Simulation summary

Formula & Symmetry & Theory & Remark & Result \\
\hline
triclinic Lu$_{10}$O$_{11}$(SeO$_{3}$)$_{4}$ & P1 & HSE06 & - & theoretical minimum direct band gap 5.15 eV; density ρ 7.57 g cm⁻³; E$_{hull}$ (compound itself excluded from the hull) 80 meV atom⁻¹ \\
monoclinic LiMnPO$_{4}$ & Cc & r²SCAN+U & - & theoretical minimum direct band gap 4.17 eV \\
tetragonal Na$_{3}$VO$_{4}$ & I-42m & HSE06 & - & theoretical minimum direct band gap 5.79 eV \\
tetragonal Mg$_{2}$HgZnPo$_{4}$ & I-4 & HSE06 & - & theoretical minimum direct band gap 0.72 eV \\
calcite-type GaBO$_{3}$ & - & HSE06 & - & theoretical minimum direct band gap 6.26 eV \\
monoclinic TmAgF$_{4}$ & P2$_{1}$/m & HSE06 & 4f levels left out & theoretical minimum direct band gap 4.55 eV \\
cubic CsNaSiF$_{6}$ & F-43m & HSE06 & - & theoretical minimum direct band gap 9.37 eV \\
orthorhombic BaErAgSe$_{3}$ & Cmcm & HSE06 & 4f levels left out & theoretical minimum direct band gap 2.35 eV \\
cubic BaSrMgWO$_{6}$ & F-43m & r2SCAN & - & theoretical minimum direct band gap 3.38 eV \\
orthorhombic Sr$_{5}$Sn$_{2}$As$_{6}$ & Pbam & r²SCANh & - & theoretical minimum direct band gap 0.85 eV; density ρ 4.93 g cm⁻³ \\
tetragonal Rb$_{2}$PtI$_{4}$Cl$_{2}$ & I4/mmm & HSE06 & - & theoretical minimum direct band gap 1.37 eV \\
trigonal BeAlAsTe & P3m1 & HSE06 & - & theoretical minimum direct band gap 2.56 eV \\